DFT results

reaction Ru(C2H5)Cp(CO)2(g) + 71/12 O3(g) → Ru(s) + 9 CO2(g) + 13/4 H2(g) + 7/4 H2O(g)
functional: optB88-vdW//rev-vdW-DF2
remark: this method missed its lab check, putting depositions too far uphill
reaction energy (electronic): -44.50 eV
reaction free energy ΔG(T = 200 °C, p$_i$ = 1 bar for each gas): -49.00 eV
reaction free energy ΔG(T = 300 °C, p$_i$ = 1 bar for each gas): -49.88 eV
reaction free energy ΔG(T = 400 °C, p$_i$ = 1 bar for each gas): -50.75 eV

reaction Co(acac)3* → Co(CH3C(O)CHC(CH2)O)(acac)2* + H* on Si-terminated CoSi2(111) precovered with 5.4 Cl per nm², 1.49 nm² cell, acac: acetylacetonate
functional: harmonic transition-state theory on RPBE//rev-vdW-DF2
remark: may be too fast, as any rise to the separated fragments isn't counted; the reactant is unbound in this method, so this means little
log₁₀ of the forward rate constant k$_f$ (s⁻¹) at 200 °C: 3.8
log₁₀ of the forward rate constant k$_f$ (s⁻¹) at 300 °C: 5.4
log₁₀ of the forward rate constant k$_f$ (s⁻¹) at 400 °C: 6.6

MgO, H–Ga defect pair (H$_{\mathrm{i}}$–Ga$_{\mathrm{Mg}}$), charge -1, spin 1/2, about C3v symmetry, nucleus: Mg with 1 H at 1.84 Å and 6 O at 2.11 to 2.25 Å, 2.88 Å from the atom with the most spin, mean of 3 alike
functional: DD-PBE0 on HSE06 geometries
remark: this charge is never the stable one
²⁵Mg nuclear quadrupole coupling constant: -3.39 MHz
spin density integrated over the atom's Voronoi cell: 0.004 electrons

GaAs in F-43m, ordered alloy with Sn on 1 of 8 Ga sites, electrically neutral F-43m cell of Ga$_7$SnAs$_8$, tensile test along [111], fully relaxed apart from the imposed strain
functional: r2SCAN
remark: on a k-mesh that may miss the band edges
calculated E$_g$ at a tensile strain of 20% (highest filled to lowest empty state, 0 if the impurity supplies carriers): 0.00 eV

hydroxylated anatase TiO2(001), with 4.7 terminal OH per nm², C atom (bonded to H, C and N; 2.3 Å above the adsorbate-free surface's top heavy atom) of intact adsorbed imidazole, coverage 0.78 per nm²
functional: r2SCAN+rVV10
remark: the real surface's full reconstruction is left out
C-H bond distance: 1.08 Å
r(C-C): 1.36 Å
C-N bond distance: 1.38 Å

a-Si$_2$N$_2$O terminated by NH$_2$ (1.7 nm⁻²), OH (3.4 nm⁻²) and NH (3.4 nm⁻²), C atom (bonded to 3 H and Al; one of 3 alike) of intact adsorbed AlMe3, adsorbed at a surface density of 0.85 × 10¹⁴ per cm²
functional: r2SCAN ΔSCF on r2SCAN+rVV10 geometries
remark: not checked against measurements; one small patch, and a learned potential made the glass; the surface is metastable, as it has a lower form
C 1s BE shift from the vapor-phase AlMe3 value for C with bonds to 3 H and Al: -1.58 eV
ΔBE_initial(C 1s) vs. C bonded to 3 H and Al in AlMe3(g): -0.59 eV
final-state part of the C 1s binding-energy shift vs. C bonded to 3 H and Al in gas-phase TMA: -0.99 eV

one Se atom on free-standing monolayer h-BN with a 21.8° tilt boundary of pentagons and heptagons, with N-N bonds, the relaxed defect's two sides differ, and one is called the upper
functional: r2SCAN+rVV10
remark: r2SCAN+rVV10 missed the one such barrier measured; bonds of the sheet break open; the atom probably desorbs more easily than it passes
penetration barrier from the landing site, approaching from above: 4.07 eV
penetration barrier from the lower side, relative to the initially adsorbed state: 4.07 eV

a-SiO$_2$ terminated by OSi(CH3)3 (2.1 nm⁻²) and OH (2.1 nm⁻²), I atom (bonded to Hf; one of 4 alike) of intact adsorbed HfI4, adsorbed at a surface density of 0.69 × 10¹⁴ per cm²
functional: r2SCAN ΔSCF on r2SCAN+rVV10 geometries
remark: not checked against measurements; one small patch, and a learned potential made the glass; the surface is metastable, as it has a lower form
I 3d5/2 core-level shift (CLS) from the line of I bound to Hf in gas-phase HfI$_4$: -2.50 eV
I 3d5/2 CLS in the initial-state approximation, relative to I bonded to Hf in isolated HfI$_4$ molecules: -1.75 eV
core-hole screening part of the I 3d5/2 CLS relative to I bonded to Hf in an isolated HfI$_4$ molecule: -0.75 eV

splitting of the Ti–N bond of Ti(OH)$_3$-NHTi(OH)$_3$ (a molecular model of the oxidised surface of titanium nitride) on reaction with H$_2$SO$_4$ in water, 1 M pre-complexed etchant, +3 explicit H2O, new metal-ligand bond forms first
functional: PBE0-D3(BJ)/SMD//B3LYP-D4
remark: this method missed its lab check; includes the metal's uptake of water; the metal may hold too few waters; forms with a further bridge, which can be much lower, were left out
ΔG of the reactant complex vs. separated reactants (25 °C): -69.0 kJ/mol
ΔG‡(TS1) vs. separated reactants (Ti–O formation, 25 °C): -52.5 kJ/mol
ΔG of TS2 vs. separated reactants (Ti–O formation, 25 °C): -64.0 kJ/mol

a-In-Ti-O (In:Ti = 5:1) containing an H_i defect, realization no. 5 of the 155-atom cell
functional: r2SCAN
remark: a learned potential made the glass; the activation energy is too high, to judge by measurements on In-Ga-Zn oxides
E$_m$ (long-range, from the deepest site), q = +1: 1.32 eV

As substituting for Si at the coincidence interface of B20 CoSi(001) with two sheets of graphene, solute coverage of one atom per 0.77 nm², surface unit cells matched 4:15, relative rotation 15°, 0.8% and -3% strain on graphene
functional: RPBE+D4
remark: the same calculation in r2SCAN missed its lab check; an idealized interface, with no sites tried inside the graphene; the interface was relaxed in a higher electronic state; the host has moments that may be an artifact
effect of solute on work of separation, per solute atom, Rice-Wang (positive = cohesion-enhancing, negative = embrittling), CoSi-side fracture surface carrying the solute: -0.08 eV

the reaction 8 AlH3(N(CH3)3)(g) + 1/2 [RuCl4]2(g) → RuAl6(s) + 2 AlHCl2(g) + 8 N(CH3)3(g) + 11 H2(g)
functional: r2SCAN+rVV10//rev-vdW-DF2
remark: this method missed its lab check, putting depositions too far uphill
reaction energy (electronic): -6.68 eV
reaction free energy ΔG(T = 200 °C, p$_i$ = 1 bar for each gas): -14.55 eV
reaction free energy ΔG(T = 300 °C, p$_i$ = 1 bar for each gas): -16.06 eV
reaction free energy ΔG(T = 400 °C, p$_i$ = 1 bar for each gas): -17.59 eV

F-43m AlSb with [Si_Sb] = 1.1×10²¹ cm⁻³ (6.25% of Sb sites), neutral dopant repeated periodically, cell clamped at the dopant-free r2SCAN+rVV10 lattice, SO coupling ignored
functional: HSE06 on r2SCAN geometries
remark: not checked against measurements
number of free holes per dopant atom: 1
calculated undoped band-gap energy E$_{g0}$: 1.738 eV

EtOH adsorbed on bare 4H-SiC(11-20), molecular adsorbate, areal density 0.93 nm⁻²
functional: r2SCAN+rVV10
remark: at best metastable, as a reacted form is lower in r2SCAN+rVV10
length of the shortest adsorbate-to-surface O-Si bond: 1.81 Å
largest change in d(O–H) from the free to the adsorbed molecule: 0.061 Å
largest change in d(C–O) from the free to the adsorbed molecule: 0.042 Å

amorphous InGaZnO4 (cooled at 3 K/ps), In atom (with a share of the trapped electrons; neighbours O at 2.26, 2.32, 2.33 and 2.51 Å; nearest metal Zn at 2.93 Å; 1.63 Å from the defect) at an O vacancy (charge 0; the missing O was bonded to 1 In, 1 Ga and 1 Zn; nearest metals Zn at 1.5 Å, In at 1.6 Å, Ga at 2.6 Å, Ga at 3.3 Å and In at 3.7 Å)
functional: r2SCAN
remark: not checked against measurements; a learned potential made the glass; with the core hole its sign may differ
In 1s binding energy shift in the initial-state approximation, relative to the In mean in the pristine film: 0.33 eV
initial-state chemical shift of the In 1s XPS binding energy from the same atom's defect-free value: -0.01 eV

Al$_3$O$_3$N in the amorphous state, one triplet O2 molecule, diffusion bottleneck in a single cell, its center 1.4 Å from the closest atom of the guest-free glass, closest contact d(O–Al) = 1.93 Å
functional: r2SCAN on r2SCAN+rVV10 geometries
remark: not checked against measurements; a learned potential made the glass; bonds of the glass change; the search can miss sites where the gas takes an electron or reacts; for the intact gas, which may also react with the glass; the gas reacts beyond the saddle; the gas is partly an ion, which semilocal DFT favours; some of the gas's spin passes to the glass; a lower path may be missing
permeation activation energy E$_P$ (maximum along the most favorable pathway through the glass, measured from the free gas): 5.12 eV
activation energy for diffusion, from the most stable site to the top of the easiest path through the glass: 3.48 eV

GeTe in R3m, polar rhombohedral structure, in tension along [2-1-13], other stresses relaxed
functional: PBEsol
σ$_{true}$ (tension, ε = 15%): 3.22 GPa
σ$_{true}$ (tension, ε = 17.5%): 3.17 GPa
σ$_{true}$ (tension, ε = 20%): 2.99 GPa

the aqueous cleavage of the Si-N bond of SiF2-NH in the ring SiF2NH(SiH2NH) (a cluster model of silicon nitride) by H3PO4, 3 further explicit waters, etchant at 1 mol/L, associative path
functional: r2SCAN-D4/SMD//B3LYP-D4
remark: this method missed its lab check; ωB97M-V's Si-N barriers are far below those from measured etch rates
Gibbs energy of activation at 25 °C taken as the largest increase from the reactants or any preceding minimum: 36.8 kJ/mol
decadic logarithm of the Eyring–Polanyi rate per bond in s⁻¹ at 25 °C with etchant at 1 mol dm⁻³: 6.3

a shorted capacitor of tetragonal (P4mm) PbTiO3 (001) between Au(001) electrodes, 16 cation planes thick, ending in TiO2 below and PbO above, fcc Au strained to fit the film, abrupt single-domain model, polarized toward the top interface, planes counted from the interface that the polarization points away from
functional: r2SCAN+rVV10
remark: not checked against measurements; the electrode is strained by up to 5.7%
layer-resolved density of states at E$_F$ for cation layer 13: 0.0012 per eV per cation
layer-resolved density of states at E$_F$ for cation layer 14: 0.0054 per eV per cation
layer-resolved density of states at E$_F$ for cation layer 15: 0.021 per eV per cation
layer-resolved density of states at E$_F$ for cation layer 16: 0.14 per eV per cation

p(2×2) asymmetric-dimer reconstruction of clean Ge(100), F atom (bonded to W; one of 5 alike) of intact adsorbed WF6, adsorbed at a surface density of 0.78 × 10¹⁴ per cm²
functional: HSE06 ΔSCF on r2SCAN+rVV10 geometries
remark: not checked against measurements; partly dissociated, with a bond stretched by over 18%; less sure, as electrons probably drifted into a level that the hole pulls down
F 1s core-level shift (CLS) from the line of F bound to W in gas-phase WF$_6$: -3.60 eV

a single Sb adatom at an A step (with a square microfacet) of Al(111)
functional: PBEsol
remark: not checked against measurements
adsorption energy of the adatom attached to the step from the lower terrace, free-atom reference (negative = bound): -3.862 eV

non-crystalline Ga-Zn oxide of metal composition Ga:Zn = 5:1, Ga atom (bonded to 5 O; 3.55 Å from the defect) at an O vacancy (charge +2; the missing O was bonded to 3 Ga; nearest metals Ga at 1.8 Å, Ga at 2.0 Å, Ga at 2.4 Å, Ga at 3.2 Å and Ga at 3.2 Å)
functional: r2SCAN
remark: not checked against measurements; a learned potential made the glass; without the cell's charged background, about 0.2 eV higher per unit of positive charge; with the core hole its sign may differ
Ga 1s binding energy shift in the initial-state approximation, relative to the Ga mean in the pristine film: 0.11 eV
initial-state chemical shift of the Ga 1s XPS binding energy from the same atom's defect-free value: 0.01 eV

gas-phase conversion of SiHCl$_2$CH$_3$ to SiHCl$_3$ via protonolysis by HCl with release of CH$_4$
functional: transition-state theory with Eckart tunneling on ωB97M-V//ωB97X-D3(BJ)
remark: this method missed its lab check on rates
log₁₀ of the rate coefficient in cm³ molecule⁻¹ s⁻¹ at 100 °C in the high-pressure limit: -39.6
log₁₀ of the rate coefficient in cm³ molecule⁻¹ s⁻¹ at 200 °C in the high-pressure limit: -34.0
log₁₀ of the rate coefficient in cm³ molecule⁻¹ s⁻¹ at 300 °C in the high-pressure limit: -30.4
log₁₀ of the rate coefficient in cm³ molecule⁻¹ s⁻¹ at 400 °C in the high-pressure limit: -27.8

vacancy-mediated diffusion of substitutional Si paired with a vacancy on the Ru sublattice along the Σ3 (112)[1-10] symmetric tilt boundary of CsCl-type RuAl
functional: PBEsol
remark: not checked against measurements; the defect's lowest form includes an antisite, and might come apart
energy of the defect at the boundary minus that of the same defect in bulk RuAl: -1.34 eV

non-crystalline In-Ga oxide of metal composition In:Ga = 1:2, In atom (bonded to 6 O; 3.95 Å from the defect) at interstitial H (charge +1; as a hydroxyl; nearest metals Ga at 2.4 Å, Ga at 2.5 Å, In at 3.0 Å, Ga at 3.2 Å and Ga at 3.3 Å)
functional: r2SCAN
remark: such values missed their lab check, which had only other elements; a learned potential made the glass; includes a lasting rearrangement of the glass
nuclear quadrupole interaction constant C_Q(¹¹⁵In): 136 MHz
asymmetry η$_Q$ of the quadrupole coupling tensor: 0.68

one Ta atom on free-standing monolayer h-BN with a single B vacancy, at 2% biaxial tension
functional: HSE06+rVV10 on r2SCAN+rVV10 geometries
remark: the same calculation in r2SCAN+rVV10 missed its lab check
E$_{bind}$ at the most favourable binding site, free-atom reference, positive when bound: 12.12 eV
penetration transition-state energy vs. free atom: -11.48 eV
lowest-energy-site energy with respect to an adatom on the pristine monolayer: -11.31 eV
transition-state energy for passing through the sheet, relative to an adatom on the pristine sheet: -10.66 eV

pristine copper (100) substrate, surface Cu atom (bonded to H and 8 Cu, and to Si of the adsorbate; 0.1 Å above the adsorbate-free surface's top heavy atom) beside reacted SiHCl3 (split into Cl2HSi (on Cu) and Cl (on Cu)), adsorbed at a surface density of 0.99 × 10¹⁴ per cm²
functional: r2SCAN ΔSCF on r2SCAN+rVV10 geometries
remark: its lab check passed, but had no case like this; other products may be lower
Cu 2p3/2 core-level binding energy relative to E$_F$ (calibrated against one experimental peak): 933.05 eV
XPS chemical shift of Cu 2p3/2 from the substrate component: 0.24 eV
initial-state contribution to the Cu 2p3/2 core-level shift relative to the substrate peak: 0.18 eV
final-state term of ΔE$_B$(Cu 2p3/2) relative to the substrate peak: 0.06 eV

hexafluoroacetylacetone (enol) adsorbed on Si(110), with one H on each top Si atom, coverage 0.80 per nm², reacted: C5H3O2F6 (with H from the surface, on Si)
functional: ωB97M-V//r2SCAN+rVV10
remark: not checked against measurements; other products may be lower
adsorption energy of the reacted state relative to the gas-phase molecule (negative if exothermic): -1.75 eV

O vacancy with added 2 H near the interface of SiO2 on the polar faces of 4H-SiC, in a-SiO$_2$ 3.1 Å from interface 1, the Si-face 4H-SiC(0001)/a-SiO$_2$ interface
functional: HSE06
remark: one site in one model; its depth differs with its charge; not checked against measurements
E$_b$ relative to 2 free H atoms (positive if bound), at fixed charge q = 0: 5.90 eV
binding energy (positive if bound) relative to 2 free H atoms (Fermi level at mid-gap of 4H-SiC): 5.90 eV
binding energy (positive if bound) relative to 2 free H atoms (Fermi level at the CBM of 4H-SiC): 5.90 eV

gaseous ethylmethylamine (HNEtMe), C atom (bonded to 3 H and N), single molecule in vacuum
functional: all-electron r2SCAN ΔSCF on r2SCAN+rVV10 geometries
C 1s XPS peak shift in binding energy, referenced to C with 4 bonded H neighbours in CH$_4$ vapour: 0.46 eV

HCOOH adsorbed on fluorinated monoclinic ZrO2(-111), with 18.0 F per nm², coverage 0.75 per nm², intact
functional: r2SCAN+rVV10
remark: the surface is metastable, as it has a lower form; a bond of the surface opens
energy cost of deforming the surface to its adsorbed geometry: 0.68 eV
adsorbate deformation energy: 0.15 eV
adsorbate-surface interaction energy E$_{int}$ at the adsorbed geometry: -2.06 eV
nonlocal dispersion contribution to the adsorption energy: -0.23 eV
ZPE change on adsorption: 0.07 eV
highest adsorbate harmonic frequency: 3143 cm⁻¹

CH$_3$N(CH)CH$_3$ adsorbate on D0₂₃-type ZrAl$_3$(110), Al termination
functional: rev-vdW-DF2
remark: this method missed its lab check
reaction energy to form it from the gases CH$_4$, NH$_3$ and H$_2$: 2.67 eV